Computed values

| Crystal | System | Functional | Remark | Result |
|---|---|---|---|---|
| Cl loss from SiH₃Cl* to give SiH₃* and Cl* on the Si-terminated (10-12) facet of TaSi₂ already carrying 11.8 Si adatoms per nm² | A = 1.53 nm² | harmonic transition-state theory on rev-vdW-DF2 | this method missed its lab check on clean surfaces' barriers | log10(kf/s⁻¹) at 200 °C 7.3; log10(kf/s⁻¹) at 300 °C 8.1; log10(kf/s⁻¹) at 400 °C 8.6; log10(k_rev/s⁻¹) at 300 °C, per site at unit coverages -1.5; log10 of the reactive sticking coefficient at 300 °C -3.7 |
| BCl₃ on unpassivated, bare Cu(110) | non-dissociative adsorption, θ = 0.93 nm⁻² | r2SCAN+rVV10 | this method missed its lab check | adsorption energy E_ads (negative = exothermic) -1.39 eV |
| clean Ir(111) surface | Co atom (bonded to 4 C, and to 2 Ir of the surface) of intact adsorbed dicobalt hexacarbonyl tert-butylacetylene, coverage 0.63 × 10¹⁴ cm⁻² | r2SCAN+rVV10 | partly dissociated, with a bond stretched by over 18%; at best metastable, as a reacted form is lower | shortest Co–C bond 1.74 Å; maximum Co–C bond length 1.99 Å; Co–Ir bond length to the surface 2.56 Å; height along the surface normal, measured from the adsorbate-free slab's topmost heavy atom 2.2 Å |
| amorphous In-Ga mixed oxide with a molar In-to-Ga ratio of 2:1 | O atom (bonded to 2 In and 1 Ga at 1.85 to 2.16 Å), no defects, quench #7 | r2SCAN | such values missed their lab check; a learned potential made the glass | ¹⁷O C_Q 5.08 MHz; η (EFG) 0.34 |